Simulation summary

We ran DFT (r2SCAN) on BeTeO4 in I-4 and found that its ε(0) is 5.2.